Calculated properties

crystal, symmetry, case, theory, remark, result
w-aluminum nitride, -, "Al-on-N antisite defect (AlN), in its lowest form at each charge", HSE06 hybrid DFT, it may have changed its form; not checked against measurements, thermodynamic transition level ε(0/-1) relative to the valence band maximum under +2% biaxial strain in the (001) plane 3.843 eV
gas-phase dissociation ZrMeCl2 → ZrCl2 + CH3, -, -, r2SCAN-D4//ωB97X-D3(BJ), not checked against measurements, 0 K bond dissociation energy 2.98 eV
bare TiN(100), -, "ordered monolayer of the carboxylic acid C3H6O2 (R-COOH → RCOO* + ½ H2, R = ethyl), 3.2 molecules per nm², 2 per cell", BEEF-vdW on rev-vdW-DF2 geometries, this kind of calculation missed its lab check; such changes were mostly too negative, WF shift vs. uncoated substrate 0.18 eV
the reaction cyclo[C(CHC)CH(O)CHCHCHCH]* → cyclo[C(CHC)CH(O)CCHCHCH]* + H* on Ru(10-15), -, -, RPBE//rev-vdW-DF2, not checked against measurements, ΔE_rxn (species adsorbed separately) 0.84 eV
NH₃* + I* -> NH₂* + HI* on Al/Co-terminated CoAl (110), -, -, harmonic transition-state theory on optB88-vdW//rev-vdW-DF2, the same calculation in rev-vdW-DF2 missed its lab check on barriers, "log10 of the forward rate constant in s⁻¹ at 200 °C, per site at unit coverages -6.5; log10 of the forward rate constant in s⁻¹ at 300 °C, per site at unit coverages -3.3; log10 of the forward rate constant in s⁻¹ at 400 °C, per site at unit coverages -1.0; log10 of the reverse reaction rate per site in s⁻¹ at unit coverages and 300 °C 11.2"
SiH₂CH₃* dissociation to SiHCH₃* + H* at the (110) surface of tungsten, -, -, RPBE//rev-vdW-DF2, -, energy barrier for the surface reaction from the adsorbed initial state 0.04 eV
atomic H adsorbed on a free monolayer of MoS2, -, coverage 0.72 per nm², r2SCAN+rVV10, -, net Bader charge of the adsorbate 0.03 e; ΔE_vac on adsorption -0.15 eV; absolute net spin population of the adsorbate from Hirshfeld analysis 0.08 Bohr magnetons
N occupying the oxygen site in underdense a-InGaZnO₄ (ρ = 5.24 g cm⁻³), -, mean over sites, HISS, "a learned potential made the glass; not checked against measurements, and a related check on crystals missed", (+/-) level's depth below the conduction band minimum 1.47 eV; (+/-) level relative to the valence band maximum 1.94 eV
gas-phase reaction CH3CH2CH2N(CH3)CH3 → CH3N(CH2)CH3 + C2H5, -, -, r2SCAN-D4//PBE0-D3(BJ), not checked against measurements, Δ_rH(298 K) 295.5 kJ mol⁻¹
rhombohedral lanthanum aluminate, "R3̄c, rhombohedral", "Al monovacancy (VAl), charge -3, atom: Al with 6 O at 1.81 to 1.92 Å, 3.8 Å from the defect", PBEsol ΔSCF on r2SCAN geometries, "such values missed their lab check, which had only other elements", Al 2p BE shift vs. pristine crystal -0.58 eV
"methylated amorphous SiO2 (a model of SiOCH), with 2.8 Si-CH3 and 1.4 OH per nm², carrying the product of O-H* + MoO2Br2 → O-MoO2Br* + HBr", -, "H2 adsorbed, 1.45 nm² cell, gas at 10 Pa", transition-state theory on ωB97M-V//r2SCAN+rVV10, not checked against measurements; one patch of a glass that a learned potential made; the slab may have a lower form, "common logarithm of the fraction of sites occupied by the intact molecule at equilibrium at 250 °C, disregarding reactions -7.3"
aqueous cleavage of the Si-H bond of Si(SiH3)3-H (a cluster model of silicon) by OH⁻ with N(CH3)4⁺, -, "3 further explicit waters, etchant at 1 mol/L, its parts already together, associative path", r2SCAN-D4/SMD//B3LYP-D4, this method missed its lab check, "ΔG‡(25 °C, largest rise from reactants or any earlier minimum) 69.2 kJ mol⁻¹; lg(k/s⁻¹) per bond from Eyring theory at 25 °C and c(preassociated etchant) = 1 mol/L 0.7"
the gas-phase dissociative electron attachment e⁻ + SiClBr3 → SiClBr2 + Br⁻, -, -, r2SCAN-D4//ωB97X-D3(BJ), not checked against measurements, thermochemical reaction threshold ΔE(0 K) 0.38 eV
ZnTe, F-43m, "Li on Zn's site at the intrinsic stacking fault on (111), charge -1", r2SCAN meta-GGA, not checked against measurements, "dopant segregation energy at the site closest to the fault plane, taken from the side of the polar fault with the lower dopant energy, negative values meaning segregation is favored 0.000 eV"
"hydroxylated monoclinic HfO2(-111), with 2.3 terminal OH and 2.3 bridging OH per nm²", -, "Mo atom (in HMoO3; bonded to 3 O, and to 2 O of the surface) of the adsorbed product of the step O-MoO2Cl* + H2O → O-MoO2(OH)* + HCl (earlier: MoO2Cl2 binds at O-H and loses Cl as HCl), coverage 0.76 per nm²", r2SCAN ΔSCF on r2SCAN+rVV10 geometries, "its lab check passed, but had no case like this; its calibration, in a metal, may not carry over; the product may have lower forms; less sure, as electrons probably drifted into a level that the hole pulls down; functionals disagree widely; less sure for a transition metal in a compound", binding energy E_b of the molybdenum 3d5/2 level with respect to the vacuum level of the surface without adsorbates (calibrated to one measured line) 237.93 eV
first transition state in the aqueous cleavage of the Si-Si bond of Si(SiH3)2(OH)-SiH3 (a cluster model of silicon) by water (helped by NH3), -, "3 further explicit waters, etchant at 1 mol/L, associative path; at this point: Si-O forms and H transfer", ωB97M-V/SMD//B3LYP-D4, -, Si–Si(leaving group) Wiberg bond index 0.76; partial charge on the central Si from IAO population analysis 0.71 e; leaving Si atom charge (IAO) 0.14 e; Wiberg bond index (WBI) for the incipient Si–O bond 0.37